Task: estimate the DFT (PBEsol) result for tetragonal RbCs$_2$TeF (P4/mmm).
Answer: volume 37 Å³ per atom

Task: estimate the DFT-LDA result for hexagonal ZrNbGaC (P$\bar{6}$m2).
Answer: theoretical band gap 0.0 eV

Task: estimate the HSE06 hybrid DFT result for tetragonal LiCuSc$_2$Te$_4$ (I$\bar{4}$2m).
Answer: volume 32 Å³ per atom

Task: estimate the MACE-MPA-0 (machine-learned potential) result for rhombohedral Zr$_2$AsP (R3m).
Answer: shear modulus (Hill average) 83.97 GPa, Young's modulus (Hill average) 206.2 GPa, elastic constant C11 220.6 GPa, elastic constant C12 58.20 GPa, elastic constant C13 88.41 GPa and elastic constant C33 227.2 GPa